DFT results

At the the study of adsorption in HSE06+D4 (starting from r2SCAN's structures) level, the (0001) surface of Ag2HfTeO6 in P-31c shows an adsorption energy of H2O by HSE06+D4 of -0.58 eV, an adsorption energy of NH3 by HSE06+D4 of -0.79 eV and an adsorption energy of H2O less that of NH3 by HSE06+D4 of 0.21 eV.

At the the study of adsorption in HSE06+D4 (starting from r2SCAN's structures) level, the (001) surface of SrMo2O7 in P-1 shows an adsorption energy of H2O by HSE06+D4 of -1.05 eV, an adsorption energy of NH3 by HSE06+D4 of -1.45 eV and an adsorption energy of H2O less that of NH3 by HSE06+D4 of 0.40 eV.

At the the study of adsorption in HSE06+D4 (starting from r2SCAN's structures) level, the (010) surface of NaAgGa2O4 in Pc (slab: large) shows an adsorption energy of H2O by HSE06+D4 of -0.97 eV.